Computed values

Fe₅Pt₄Au (space group P4/mmm, tetragonal) was studied in DFT-r2SCAN, where its average partial charge on iron by Bader partitioning equals 0.75 e, its average partial charge on platinum by Bader partitioning equals -0.78 e and its average partial charge on gold by Bader partitioning equals -0.62 e.
Within r2SCAN+rVV10, orthorhombic iodine (space group Cmce, orthorhombic) is found to have an average partial charge on iodine by Bader partitioning of 0.00 e.
Within DFT-r2SCAN, LaCo₂GaC (space group Cmcm, orthorhombic) is found to have an average partial charge on lanthanum by Bader partitioning of 1.62 e, an average partial charge on cobalt by Bader partitioning of -0.11 e, an average partial charge on gallium by Bader partitioning of -0.22 e and an average partial charge on carbon by Bader partitioning of -1.18 e.
Ba₂V₂TeO₁₀ (space group Pbca, orthorhombic) was studied in DFT-r2SCAN, where its average partial charge on barium by Bader partitioning equals 1.69 e, its average partial charge on vanadium by Bader partitioning equals 2.30 e, its average partial charge on tellurium by Bader partitioning equals 3.44 e and its average partial charge on oxygen by Bader partitioning equals -1.14 e.
niobium diselenide (NbSe₂) (space group P6₃/mmc, hexagonal) was studied in r2SCAN+rVV10, where its average partial charge on niobium by Bader partitioning equals 1.56 e and its average partial charge on selenium by Bader partitioning equals -0.78 e.
Within DFT-r2SCAN, Sc4Ni2RhIn (space group R-3m) is found to have an average partial charge on scandium by Bader partitioning of 1.50 e, an average partial charge on nickel by Bader partitioning of -1.31 e, an average partial charge on rhodium by Bader partitioning of -2.10 e and an average partial charge on indium by Bader partitioning of -1.28 e.
Within DFT-r2SCAN, TlYV₂O₈ (space group I-4m2, tetragonal) is found to have an average partial charge on thallium by Bader partitioning of 1.83 e, an average partial charge on yttrium by Bader partitioning of 2.31 e, an average partial charge on vanadium by Bader partitioning of 2.27 e and an average partial charge on oxygen by Bader partitioning of -1.08 e.
silver chromium diselenide (AgCrSe₂) (space group R3m, rhombohedral) was studied in DFT-r2SCAN, where its average partial charge on silver by Bader partitioning equals 0.36 e, its average partial charge on chromium by Bader partitioning equals 1.26 e and its average partial charge on selenium by Bader partitioning equals -0.81 e.